Al2CuRu (space group P4/mmm)
functional: GGA-PBEsol
density of states within about 0.2 eV of the Fermi level: 0.298 states/eV per atom
mean Fermi velocity: 6.629 10⁵ m/s

ordered Sn0.1Ge0.2Si0.7 (space group Cm)
functional: HSEsol
calculated widest gap near the Fermi level: 0.590 eV
calculated gap between filled and empty levels: 0.590 eV

alpha-ThSi2-type lanthanum disilicide (space group I41/amd), indium on the silicon site (In_Si), on 1 of 20 sublattice sites
functional: DFT-LDA
remark: doubtful: it includes the strain energy of another functional's geometry
substitution energy: 0.62 eV

ordered TaAs0.5P0.5 (space group Imm2), neutral phosphorus vacancy defect (Vac_P), calculated in a cell of 36 atoms
functional: r²SCAN
density of states within about 0.4 eV of the Fermi level: 0.263 states/eV per atom